Computed values

## AlTe (space group R-3m), carriers: electrons
PBEsol, with the gap widened to HSE06's results
optical dielectric constant ε_∞ with the gap opened to match HSE06: 7.2
static dielectric constant with the band gap corrected to the HSE06 value: 8.8

## Re2ThSiC (space group No. 63)
r2SCAN results
magnetic moment: 0.00 μB/atom

## LiBaH3 (space group Pm-3m), temperature: 300
Boltzmann equation in PET-MAD, on a structure that the potential relaxed and DFT didn't results
proportion of lattice thermal conductivity due to interband phonon tunnelling at 300 K (Boltzmann transport, machine-learned interatomic potential): 2.74 %
Γ_4ph/Γ_total of heat-carrying modes (300 K, BTE, ML potential): 24.6 %
Λ_50 at 300 K (phonon BTE, MLIP): 111.3 nm
a-axis lattice thermal conductivity at 300 K (BTE, machine-learned potential): 6.81 W m⁻¹ K⁻¹
lattice thermal conductivity κ_b at 300 K from BTE calculations with an ML potential: 6.81 W m⁻¹ K⁻¹
c-axis κ_lat at 300 K from Boltzmann transport with a machine-learned force field: 6.81 W m⁻¹ K⁻¹

## HfSr2Se4 (space group No. 55)
r²SCAN+rVV10 results
ΔE_f: -1.99 eV per atom

## KAg3Au2 (space group P6/mmm), spin-orbit: if heavy
the Boltzmann equation for a metal (on r²SCAN's electron-phonon coupling, with PBEsol's spin-orbit correction) results
phonon-limited electrical resistivity at 300 K (r2SCAN, including any spin-orbit correction): 8.35 μΩ-cm
lowest principal value of ρ_e-ph at 300 K from r2SCAN with any correction for spin-orbit interaction: 4.55 μΩ-cm
resistivity anisotropy ρ_max/ρ_min (r2SCAN, with any spin-orbit correction): 3.15
conduction-electron mean free path at 300 K calculated with r2SCAN plus any correction for spin-orbit interaction: 19.7 nm
τ_Drude(300 K): 17.1 fs
r2SCAN resistivity of a square wire of width 8 nm at 300 K, including any spin-orbit correction: 13.9 μΩ-cm

## Li2MgSiO4 (lithium magnesium orthosilicate) (space group No. 82), (110) face
r2SCAN results
E_surf: 1.60 J/m^2

## AlCa3Sb3 (space group No. 62)
r²SCAN+rVV10 results
shear modulus G: 28 GPa
elastic modulus: 68 GPa
measured: shear modulus 24.6 GPa (speed of sound)

## LiCuBe4 (space group F-43m)
r2SCAN results
incompressibility: 105 GPa

## cubic barium metatitanate
HSE06 results
computed smallest direct band-gap energy E_g,dir: 3.32 eV
measured: band gap 3.41 eV (thermal gap from high-temperature equilibrium conductivity (above 600 C), conductivity minimum vs PO2)

## KTe2 (space group Immm)
r²SCAN+rVV10 results
magnetic moment: 0.00 μB/atom

## HfMgN2 (space group No. 156)
r2SCAN results
crystal density: 7.71 g/cm³
cohesive energy (E_coh): 5.98 eV per atom

## SnPbNaSbO6 (space group No. 146)
r²SCAN+rVV10 results
crystal density: 7.53 g/cm³
energy above the convex hull of competing phases: 76 meV atom⁻¹
cohesive energy (E_coh): 4.47 eV per atom

## NbF4 (space group I4/mmm)
HSE06 results
computed band gap: 2.47 eV

## CdMgTe2 (space group No. 160)
r²SCAN+rVV10 results
cell volume per atom: 34.0 Å³ per atom

## SiTe2 (silicon ditelluride) (space group No. 166)
r²SCAN+D4 results
magnetic moment: 0.00 μB/atom

## KRbSi6As6 (space group No. 8)
HSE06 results
computed band gap: 1.63 eV